Simulation summary

[ωB97X-D3(BJ)] gaseous FeOCl2⁺, sextet, rearranged, cation of: dichlorooxoiron: internuclear separation R(Fe–O) = 1.810 angstrom, minimum Fe-Cl distance = 2.054 angstrom
[PBE0-D3(BJ)] gaseous Fe(dmamp)2, dmamp: 1-dimethylamino-2-methyl-2-propoxo (remark: a ground state's spin is unsure): d(Fe-O), centre to ligand = 1.871 angstrom, d(Fe-N), centre to ligand = 2.221 angstrom, IAO charge on the central Fe = 1.24 e, q_Bader(Fe), central atom = 1.32 e
[ωB97X-D3(BJ)] gaseous FeOF2, name: difluorooxoiron: internuclear separation R(Fe–O) = 1.576 angstrom, central atom–ligand distance d(Fe–F) = 1.733 angstrom, θ(F–Fe–F) = 145 deg, fluorine–iron–oxygen angle = 108 deg